Computed values

LiNbO3-type zinc metastannate (R3c), (11-20) biaxial strain, ε = +1% by GGA-PBEsol => theoretical smallest direct gap 1.141 eV [observed: unstrained ZnSnO3 (R3c): band gap 3.4 eV]
tetragonal ordered Mg0.75Zn0.25O (P4/mmm), -1.5% uniaxial strain parallel to [100] by HSE => theoretical smallest direct gap 5.370 eV
cubic perovskite strontium metasilicate by HSE => theoretical smallest direct gap 5.532 eV
Ag3AsSe4 (P-43m), -2.4% biaxial strain in the (111) plane by HISS (remark: doubtful) => theoretical smallest direct gap 1.160 eV
monoclinic InLa2SbTe6 (Cm) by HSE06+D3(BJ) => theoretical smallest direct gap 1.219 eV, reciprocal of the direction-averaged inverse hole effective mass 0.473 m0
rhombohedral AlGa3P2As2 (R3m), (11-20) plane strained biaxially by +3%, remaining dimensions unchanged by DD-r²SCANH => theoretical smallest direct gap 1.566 eV
zinc-blende gallium antimonide, applied [110]–[001] shear of +2.25% by r²SCAN => theoretical smallest direct gap 0.329 eV [observed: unstrained GaSb (sphalerite, F-43m): band gap 0.72 eV]
trigonal lithium hafnium nitride Li2HfN2 (P-3m1) by QSGW => theoretical smallest direct gap 4.487 eV